Simulation summary

Ba3Sb2O8 in R-3m by r2SCAN shifted to the HSE06 gap -> n(E ⊥ c) at 589 nm 1.87, refractive index n in the crystallographic c direction at λ = 589 nm 1.90
AgBi2F8 in C2/m by r2SCAN shifted to the HSE06 gap -> real part of the refractive index at 589 nm with the electric field 52° off the a axis 1.79, refractive index at 33° from [001] at a wavelength of 589 nm 2.04, refractive index at 589 nm nearly normal to the ac plane 2.46
C14H16N2O in P-1 by r2SCAN+rVV10 shifted to the HSE06 gap -> real part of the refractive index at 589 nm with the electric field 40° off the a axis 1.63, refractive index at 39° from [001] at a wavelength of 589 nm 1.80, refractive index at 589 nm in a direction 29° from the b axis 2.36
BPS4 in P222 by r2SCAN+rVV10 shifted to the HSE06 gap -> real part of the refractive index for E ∥ a at 589 nm 2.33, real part of the refractive index for E ∥ b at 589 nm 2.32, refractive index n in the crystallographic c direction at λ = 589 nm 2.19
Na2VBr2Cl2 in Cmmm by r2SCAN+U+rVV10 shifted to the HSE06 gap -> real part of the refractive index for E ∥ a at 589 nm 1.74, real part of the refractive index for E ∥ b at 589 nm 1.73, refractive index n in the crystallographic c direction at λ = 589 nm 1.77
Na4CdGe2Se6 in C2 by r2SCAN shifted to the HSE06 gap -> refractive index at 589 nm nearly parallel to a* 2.46, refractive index at 10° from [001] at a wavelength of 589 nm 2.53, real part of the refractive index for E ∥ b at 589 nm 2.60
Na2CrTi2Se6 in P-1 by r2SCAN shifted to the HSE06 gap -> refractive index at 589 nm in a direction 30° from the b axis 2.66, refractive index at 589 nm approximately along c* 2.72, real part of the refractive index for E ∥ a at 589 nm 3.80
C12H8CuN5S2 in P-1 by r2SCAN+rVV10 shifted to the HSE06 gap -> refractive index at 47° from [001] at a wavelength of 589 nm 1.82, refractive index at 589 nm in a direction 40° from the b axis 1.98, real part of the refractive index at 589 nm with the electric field 36° off the a axis 2.07
BaAgTeCl in P4/nmm by r2SCAN+rVV10 shifted to the HSE06 gap -> n(E ⊥ c) at 589 nm 2.75, refractive index n in the crystallographic c direction at λ = 589 nm 2.53
RaPaO3 in Pnma by r2SCAN shifted to the HSE06 gap -> real part of the refractive index for E ∥ a at 589 nm 2.20, real part of the refractive index for E ∥ b at 589 nm 2.18, refractive index n in the crystallographic c direction at λ = 589 nm 2.19
C14H2F10N2 in P2_1/c by r2SCAN+rVV10 shifted to the HSE06 gap -> refractive index at 8° from [001] at a wavelength of 589 nm 1.72, real part of the refractive index for E ∥ b at 589 nm 1.75, refractive index at 589 nm nearly parallel to a* 2.40
C18H14F4N2O2 in P-1 by r2SCAN+rVV10 shifted to the HSE06 gap -> refractive index at 589 nm in a direction 60° from the b axis 1.51, real part of the refractive index at 589 nm with the electric field 31° off the a axis 1.88, refractive index at 589 nm in a direction 36° from the b axis 1.95
Tl2TmNpSe4 in P2/m by r2SCAN+rVV10 shifted to the HSE06 gap -> real part of the refractive index for E ∥ b at 589 nm 2.63, refractive index n for 589 nm light polarised normal to (001) 2.94, real part of the refractive index for E ∥ a at 589 nm 3.11
CaMg2Bi2 in P-3m1 by r2SCAN shifted to the HSE06 gap+SOC -> n(E ⊥ c) at 589 nm 4.30, refractive index n in the crystallographic c direction at λ = 589 nm 4.45
GdBN2 in R-3c by r2SCAN shifted to the HSE06 gap -> n(E ⊥ c) at 589 nm 2.52, refractive index n in the crystallographic c direction at λ = 589 nm 2.42
C17H15N2O3P in P-1 by r2SCAN+rVV10 shifted to the HSE06 gap -> refractive index at 36° from [001] at a wavelength of 589 nm 1.69, real part of the refractive index at 589 nm with the electric field 8° off the a axis 1.89, refractive index at 589 nm in a direction 45° from the b axis 1.93